DFT results

DFT (PBEsol) run on NiAs2 [C2/c, monoclinic], (001) surface, 7.9 Å thick film finished: E_vac − EF = 4.83 eV
r²SCAN+rVV10 run on Cs2AgYBr6 [Fm-3m, cubic], neutral Br vacancy, 30-atom host supercell, chemical potentials taken from the elemental phases (remark: doubtful: it includes the strain energy of another functional's geometry) finished: energy of formation = 3.84 eV
r²SCAN+rVV10 run on Sb4Se3S3 [P2/m, monoclinic], two-dimensional crystal, 1-layer finished: ionization potential (IP) = 5.72 eV
PBE0 run on Sc7InN8 [C2/m, monoclinic], Y incorporated on the Sc sublattice (site 4 of 4), on 1 of 21 sublattice sites finished: calculated widest DOS gap near the Fermi level EF = 2.061 eV, calculated occupied-unoccupied gap = 2.061 eV
DFT (PBEsol) run on Ti2TaRuO8 [Immm, orthorhombic] (remark: doubtful: the cell and its end members may not have kept one structure) finished: mixing enthalpy with respect to Cmmm TiRuO4 and Cmmm TiTaO4 = -84.90 meV atom⁻¹
DFT-LDA run on TiNbAlC [P-6m2, hexagonal] finished: mean density of states in a window of roughly ±0.4 eV centred on EF = 0.362 states/eV per atom
DFT (PBE) run on Ru2GaBi [P21, monoclinic], (001) surface, 15.2 Å thick film finished: E_vac − EF = 4.05 eV
DFT (PBE) run on BeGeAs2 [R3m, rhombohedral], (11-20) surface, 3.9 Å thick film finished: CBM depth below vacuum = 4.39 eV
PBE+D3(BJ) run on MoW3S8 [R3m] finished: CBM effective mass = 0.57 m_e
DFT (PBEsol) run on WGe2 [I4/mmm], (100) surface, 14.9 Å film finished: E_vac − EF = 4.83 eV
DFT-LDA run on Zn3S2Se [Cm, monoclinic], Cl incorporated on the Se sublattice (site 2 of 2), on 1 of 6 sublattice sites (remark: doubtful: it includes the strain energy of another functional's geometry) finished: ΔE_sub = 1.12 eV
PBE+D3(BJ) run on TiMoS4 [P-6m2, hexagonal], Sc incorporated on the Ti sublattice, on 1 of 4 sublattice sites finished: a-axis lattice constant = 3.252 Å, cell parameter along the c axis = 11.69 Å, mean distance between the dopant and its 6 nearest neighbours = 2.488 Å, volume change per atom = 0.658 %
hybrid DFT (HSE06) run on Sc4InN5 [Immm, orthorhombic] finished: calculated minimum vertical band gap = 1.907 eV
DFT (PBE) run on Ti3Ta3Ru4Cu2 [P-3m1, trigonal], (10-10) surface, 11.4 Å thick film finished: E_vac − EF = 3.92 eV
rev-vdW-DF2 run on 2H-MoTe2 [P63/mmc, hexagonal], two-dimensional crystal, 1-layer finished: CBM effective mass = 0.58 m_e
rev-vdW-DF2 run on Ge2SbGaTe5 [P3m1, trigonal], As incorporated on the Te sublattice (next to 3 Ga), 5% As doping finished: a-axis lattice constant = 4.180 Å, cell parameter along the c axis = 16.75 Å, mean distance between the dopant and its 3 nearest neighbours = 2.520 Å, volume change per atom = -0.777 %
DFT (PBE) run on CdHgSTe [R3m], (11-20) surface, 8.7 Å film (remark: doubtful: it includes the strain energy of another functional's geometry) finished: surface energy = 0.09 J/m²
DFT (PBEsol) run on CaPbF4 [R-3m], neutral Ca vacancy, under -1% of biaxial strain in the (0001) plane ({111} on the underlying cubic axes), 24-atom cell finished: mean outward relaxation of the nearest neighbours around the defect = 0.418 Å, largest displacement of a host atom = 0.477 Å
DFT (PBEsol) run on WMoSe4 [C2/m, monoclinic], two-dimensional crystal, 1-layer finished: CBM depth below vacuum = 3.71 eV
DFT-LDA run on Tl3Pb [P63/mmc, hexagonal], (0001) surface, 5.6 Å thick film finished: mean nearest-neighbour distance = 3.332 Å, film thickness t from the outermost nuclear positions = 2.932 Å, minimum atomic pair distance r_min = 3.319 Å
DFT (PBEsol) run on CoCuAl3 [P3m1, trigonal], Au incorporated on the Cu sublattice, on 1 of 6 sublattice sites finished: ΔE_sub = -0.29 eV
rVV10 run on CrO3 [Ama2, orthorhombic], N incorporated on the O sublattice (site 3 of 3), on 1 of 24 sublattice sites finished: ΔE_sub = 4.39 eV
DFT (PBE) run on RbKBrI [P4/mmm, tetragonal], Ba incorporated on the Rb sublattice, 12.5% Ba doping (remark: doubtful) finished: M_tot per cell = 0.340 Bohr magnetons, maximum local spin moment = 0.006 Bohr magnetons
DFT (r2SCAN) run on ZnBi2O6 [Pmn21, orthorhombic] finished: a-axis lattice constant = 7.862 Å, unit-cell edge length b = 5.739 Å, cell parameter along the c axis = 5.324 Å, theoretical density = 8.009 g/cm3, mean nearest-neighbour distance = 2.078 Å, mean separation ⟨d⟩ between zinc and its 6 closest neighbors = 2.137 Å
PET-OMAD-S (machine-learned potential) run on PdZnAl4 [I422] finished: cell volume per atom = 15.8 Å^3/atom
PBE+D3(BJ) run on Na2In3Sn2Pb [Pmmm, orthorhombic] (remark: doubtful: it includes the strain energy of another functional's geometry) finished: mixing enthalpy with respect to Pmmm Na2In3Pb3 and Pmmm Na2In3Sn3 = 2.404 meV atom⁻¹
DFT (PBE) run on TaSi [P63/mmc, hexagonal], (0001) surface, 19.7 Å thick film (remark: doubtful) finished: mean density of states in a window of roughly ±0.2 eV centred on EF = 0.564 states/eV per atom
RPBE run on hcp Cd, (0001) surface, 10.6 Å thick film finished: E_vac − EF = 3.57 eV; vs observed: Cd (P63/mmc): work function 4.12 eV
HSE06@PBE run on SnGeO4 [Pmn21], neutral O vacancy (next to 2 Ge and 1 Sn), 24-atom cell finished: calculated widest DOS gap near the Fermi level EF = 1.665 eV, calculated occupied-unoccupied gap = 1.665 eV
r²SCAN+D3(BJ) run on NbMoSe4 [P-6m2, hexagonal], Bi incorporated on the Se sublattice (next to 3 Mo), 6.25% Bi doping finished: a-axis lattice constant = 3.398 Å, cell parameter along the c axis = 12.88 Å, mean distance between the dopant and its 3 nearest neighbours = 2.872 Å, volume change per atom = 1.109 %
PET-OMat-S (machine-learned potential) run on NiAl3 [R-3m, rhombohedral], (11-20) surface, 4.2 Å thick film finished: surface energy = 1.27 J/m²
r²SCAN+SOC run on LiAu2 [P-3m1, trigonal], neutral Li self-interstitial, in-plane biaxial strain of +1.2%, (0001) orientation (pseudocubic {111}), 27-atom simulation cell finished: mean density of states in a window of roughly ±0.4 eV centred on EF = 0.237 states/eV per atom